Calculated properties

rhombohedral ordered GeTe<sub>0.25</sub>Se<sub>0.75</sub> (space group R3m); r2SCAN+rVV10; α<sub>a</sub> (300 K): 17.9 10⁻⁶/K; thermal expansion coefficient along the b axis at 300 K: 17.9 10⁻⁶/K; lattice thermal expansion coefficient (1/c)(dc/dT) at 300 K: -1.1 10⁻⁶/K
Gd3InO6 (space group R-3); GGA-PBEsol (remark: without LO-TO splitting); ω<sub>max</sub>(Γ): 579 cm⁻¹
pyrite-type PdN<sub>2</sub>, holes; HSE06+SOC; S at carrier concentration 1e+18 cm⁻³ and T = 900 K: 6 μV K⁻¹; S at carrier concentration 1e+19 cm⁻³ and T = 900 K: 12 μV K⁻¹; S at carrier concentration 1e+20 cm⁻³ and T = 900 K: 70 μV K⁻¹; S at carrier concentration 1e+21 cm⁻³ and T = 900 K: 166 μV K⁻¹
pseudocubic CdIn<sub>2</sub>Se<sub>4</sub>; r2SCAN+rVV10; minimum indium–selenium bond distance d<sub>min</sub>: 2.60 Å; minimum cadmium–selenium bond distance d<sub>min</sub>: 2.64 Å
tetragonal intermetallic Ni<sub>3</sub>Cu (space group P4/mmm); GGA-PBEsol; room-temperature resistivity: 8.1 μΩ cm
orthorhombic magnesium zinc oxide Mg<sub>2</sub>ZnO<sub>3</sub> (space group Cmc2<sub>1</sub>); r²SCAN (remark: signs depend on the cell's orientation); piezoelectric charge coefficient d15: -8.6 pC/N; piezoelectric charge coefficient d24: -8.4 pC/N; piezoelectric charge coefficient d31: -7.8 pC/N; piezoelectric charge coefficient d32: -7.9 pC/N; piezoelectric charge coefficient d33: 18.1 pC/N
Ag2ZnFeF7 (space group Imma); r2SCAN+U; √⟨u²⟩ per Cartesian component for Ag at 298 K: 0.147 Å; √⟨u²⟩ per Cartesian component for Zn at 298 K: 0.101 Å; √⟨u²⟩ per Cartesian component for Fe at 298 K: 0.086 Å; √⟨u²⟩ per Cartesian component for F at 298 K: 0.144 Å
chalcopyrite-ordered In<sub>0.5</sub>Ga<sub>0.5</sub>As, In 3d core level, reference: indium, in space group 139; r²SCAN; E<sub>B</sub> measured from E<sub>VBM</sub>: 443.99 eV; binding energy shift ΔE<sub>B</sub>: 0.09 eV; initial-state term of the binding energy shift ΔE<sub>B</sub>: -0.44 eV; BE shift due to core-hole screening: 0.53 eV
stannite-type Cu<sub>2</sub>MgSnS<sub>4</sub>, holes; HSE06+SOC; S at carrier concentration 1e+18 cm⁻³ and T = 300 K: 600 μV K⁻¹; S at carrier concentration 1e+19 cm⁻³ and T = 300 K: 403 μV K⁻¹; S at carrier concentration 1e+20 cm⁻³ and T = 300 K: 218 μV K⁻¹; S at carrier concentration 1e+21 cm⁻³ and T = 300 K: 75 μV K⁻¹
Zr2TiNi2Pd2As4 (space group Pm), holes; HSE06+SOC; S at carrier concentration 1e+18 cm⁻³ and T = 900 K: -2 μV K⁻¹; S at carrier concentration 1e+19 cm⁻³ and T = 900 K: -1 μV K⁻¹; S at carrier concentration 1e+20 cm⁻³ and T = 900 K: 6 μV K⁻¹; S at carrier concentration 1e+21 cm⁻³ and T = 900 K: 40 μV K⁻¹
RbLaMo2O8 (space group P4/nnc); r²SCAN (remark: without LO-TO splitting); ω<sub>max</sub>(Γ): 937 cm⁻¹
Ti<sub>2</sub>CdC MAX phase; r²SCAN; phonon free energy at 50 K: 56 meV/atom; phonon free energy at 100 K: 54 meV/atom; phonon free energy at 200 K: 42 meV/atom; phonon free energy at 298 K: 21 meV/atom; phonon free energy at 600 K: -80 meV/atom; phonon free energy at 1000 K: -271 meV/atom
orthorhombic Pb<sub>2</sub>Sb<sub>2</sub>O<sub>7</sub> (space group Ima2); r²SCAN (remark: signs depend on the cell's orientation); Pockels coefficient r<sub>23</sub>: 2.11 pm/V; Pockels coefficient r<sub>33</sub>: 1.54 pm/V; Pockels coefficient r<sub>42</sub>: 0.95 pm/V; Pockels coefficient r<sub>13</sub>: 0.40 pm/V; Pockels coefficient r<sub>51</sub>: 0.21 pm/V
hexagonal intermetallic ScAl<sub>3</sub> (space group P6<sub>3</sub>/mmc); r²SCAN; (1/ρ)(dρ/dT) at 300 K: 0.39 % per K; resistivity ρ at T = 77 K: 1.8 μΩ cm; 8 nm wire resistivity at 300 K along the best of three axes: 31 μΩ cm; electronic mean free path λ at T = 300 K weighted by contribution to the current: 8.7 nm; Drude momentum relaxation time at 300 K: 12 fs; electronic contribution to the thermal conductivity at 300 K (Wiedemann–Franz law): 44 W/(m·K)
tetragonal mercury beryllium sulfide Hg<sub>3</sub>BeS<sub>4</sub> (space group I-42m); r²SCAN; calculated minimum direct band gap: 0.79 eV; calculated band gap including spin-orbit coupling: 0.78 eV
cubic magnesium sulfide MgS (space group F-43m), holes; r2SCAN+SOC; maximum power factor per unit relaxation time (PF/τ) at 300 K: 30 ×10¹⁰ W/(m K² s); maximum power factor per unit relaxation time (PF/τ) at 600 K: 74 ×10¹⁰ W/(m K² s); maximum power factor per unit relaxation time (PF/τ) at 900 K: 110 ×10¹⁰ W/(m K² s)
Cs2KAgF6 (space group Fm-3m); r²SCAN; maximum phonon frequency: 477 cm⁻¹; zone-center wavenumber ν<sub>LO</sub> of the highest longitudinal mode: 472 cm⁻¹; first moment of the normalized phonon density of states: 179 cm⁻¹; Debye temperature from the mean lattice vibrational frequency: 344 K; largest phonon band gap: 151 cm⁻¹; ZPE: 33.4 meV/atom
orthorhombic Li<sub>2</sub>Ga<sub>2</sub>GeS<sub>6</sub> (space group Fdd2); r²SCAN; maximum phonon frequency: 426 cm⁻¹; zone-center wavenumber ν<sub>LO</sub> of the highest longitudinal mode: 426 cm⁻¹; first moment of the normalized phonon density of states: 227 cm⁻¹; Debye temperature from the mean lattice vibrational frequency: 436 K; largest phonon band gap: 20 cm⁻¹; ZPE: 42.2 meV/atom
cubic magnesium hafnium oxide Mg<sub>6</sub>HfO<sub>8</sub> (space group Fm-3m), holes; HSE06+SOC; S at carrier concentration 1e+18 cm⁻³ and T = 600 K: 831 μV K⁻¹; S at carrier concentration 1e+19 cm⁻³ and T = 600 K: 633 μV K⁻¹; S at carrier concentration 1e+20 cm⁻³ and T = 600 K: 434 μV K⁻¹; S at carrier concentration 1e+21 cm⁻³ and T = 600 K: 235 μV K⁻¹
monoclinic ordered ZnSnSb<sub>0.5</sub>As<sub>1.5</sub> (space group C2), holes; HSE06+SOC; S at carrier concentration 1e+18 cm⁻³ and T = 900 K: 137 μV K⁻¹; S at carrier concentration 1e+19 cm⁻³ and T = 900 K: 366 μV K⁻¹; S at carrier concentration 1e+20 cm⁻³ and T = 900 K: 205 μV K⁻¹; S at carrier concentration 1e+21 cm⁻³ and T = 900 K: 90 μV K⁻¹
trigonal TiGeMoO<sub>6</sub> (space group P-31c), absolute temperature 300 K; r2SCAN+U; single-grain lattice thermal conductivity κ<sub>l</sub> (a axis, 100 nm grain): 6.2 W/(m·K); lattice thermal conductivity κ<sub>L</sub> of an individual 100 nm crystallite along the b axis: 6.2 W/(m·K); lattice thermal conductivity κ<sub>L</sub> of an individual 100 nm crystallite along the c axis: 6.6 W/(m·K)
L-SbOF, holes; r2SCAN+SOC; S at carrier concentration 1e+18 cm⁻³ and T = 900 K: 676 μV K⁻¹; S at carrier concentration 1e+19 cm⁻³ and T = 900 K: 478 μV K⁻¹; S at carrier concentration 1e+20 cm⁻³ and T = 900 K: 282 μV K⁻¹; S at carrier concentration 1e+21 cm⁻³ and T = 900 K: 110 μV K⁻¹
BiScSe3 (space group P21/m); r2SCAN+SOC (remark: The undoped crystal's own electrons and holes change the coefficient by 10 μV/K or more up to 10¹⁸ per cm³ at 600 K and up to 10¹⁹ at 900 K, and the second set's often at heavier doping and lower temperature too. Those values hang on the gap, and on giving electrons and holes the same relaxation time. r2SCAN usually makes a gap too narrow. HSE06 gives these bands a gap of 0.84 eV); Seebeck coefficient α (undoped, direction of maximum σ, T = 300 K): 117 μV K⁻¹; Seebeck coefficient α (undoped, direction of maximum σ, T = 600 K): 18 μV K⁻¹; Seebeck coefficient α (undoped, direction of maximum σ, T = 900 K): -27 μV K⁻¹; 300 K undoped thermopower along the axis of second-highest σ: -475 μV K⁻¹; 600 K undoped thermopower along the axis of second-highest σ: -168 μV K⁻¹; 900 K undoped thermopower along the axis of second-highest σ: -88 μV K⁻¹
La(CN2)F (space group P21/m); r²SCAN; La rms displacement from equilibrium along a, ⟨u_a²⟩^(1/2), at 298 K: 0.082 Å; rms vibrational amplitude of La in the b direction at 298 K: 0.072 Å; La c-axis RMS displacement at 298 K: 0.075 Å; C rms displacement from equilibrium along a, ⟨u_a²⟩^(1/2), at 298 K: 0.081 Å; rms vibrational amplitude of C in the b direction at 298 K: 0.096 Å; C c-axis RMS displacement at 298 K: 0.087 Å
zinc-blende Ge<sub>0.5</sub>Si<sub>0.5</sub>; r²SCAN; mean Ge on-site force constant: 202 N/m; mean Si on-site force constant: 207 N/m
double perovskite Cs<sub>2</sub>NaSmCl<sub>6</sub>; r2SCAN+rVV10 and r2SCAN; phonon frequency ω of the mode with the highest Raman intensity: 117 cm⁻¹; strongest Raman peak area as % of total spectral area: 80; Raman efficiency of the strongest peak: 120 ×10⁻⁹ per cm per sr; Raman efficiency summed over all modes: 150 ×10⁻⁹ per cm per sr; orientationally averaged clamped-ion permittivity: 2.69
orthorhombic scandium indium telluride ScInTe<sub>3</sub> (space group Cmc2<sub>1</sub>); r2SCAN and r2SCAN+rVV10 (remark: signs depend on the cell's orientation); ionic Pockels coefficient r33: 1.36 pm/V; ionic Pockels coefficient r51: -1.29 pm/V; ionic Pockels coefficient r23: -1.40 pm/V; ionic Pockels coefficient r13: 0.27 pm/V; ionic Pockels coefficient r42: -0.60 pm/V
monoclinic Cu<sub>2</sub>C<sub>5</sub>NH<sub>4</sub>SBr (space group Pc); r²SCAN; highest LO frequency of the IR-active modes: 3186 cm⁻¹
AlB2-type YSi<sub>2</sub>, Si 2p core level, reference: silicon, in space group 227; r²SCAN; BE relative to E<sub>F</sub>: 98.96 eV; binding energy shift ΔE<sub>B</sub>: 0.17 eV; initial-state term of the binding energy shift ΔE<sub>B</sub>: 0.81 eV; BE shift due to core-hole screening: -0.63 eV
rhombohedral vanadium iron aluminum silicide VFe<sub>4</sub>AlSi<sub>2</sub> (space group R-3m), holes; r2SCAN+SOC (remark: The undoped crystal's own electrons and holes change the coefficient by 10 μV/K or more up to 10¹⁸ per cm³ at 600 K and up to 10¹⁹ at 900 K, and the second set's often at heavier doping and lower temperature too. Those values hang on the gap, and on giving electrons and holes the same relaxation time); S at carrier concentration 1e+18 cm⁻³ and T = 600 K: 512 μV K⁻¹; S at carrier concentration 1e+19 cm⁻³ and T = 600 K: 442 μV K⁻¹; S at carrier concentration 1e+20 cm⁻³ and T = 600 K: 254 μV K⁻¹; S at carrier concentration 1e+21 cm⁻³ and T = 600 K: 108 μV K⁻¹
double perovskite La<sub>2</sub>NiMnO<sub>6</sub> (space group P2<sub>1</sub>/c); r2SCAN+U; √⟨u²⟩ per Cartesian component for La at 0 K: 0.033 Å; √⟨u²⟩ per Cartesian component for Ni at 0 K: 0.037 Å; √⟨u²⟩ per Cartesian component for Mn at 0 K: 0.033 Å; √⟨u²⟩ per Cartesian component for O at 0 K: 0.057 Å
cubic potassium strontium uranium oxide K<sub>4</sub>SrU<sub>3</sub>O<sub>12</sub> (space group Im-3m), holes; r2SCAN+SOC; maximum power factor per unit relaxation time (PF/τ) at 300 K: 11 ×10¹⁰ W/(m K² s); maximum power factor per unit relaxation time (PF/τ) at 600 K: 24 ×10¹⁰ W/(m K² s); maximum power factor per unit relaxation time (PF/τ) at 900 K: 29 ×10¹⁰ W/(m K² s)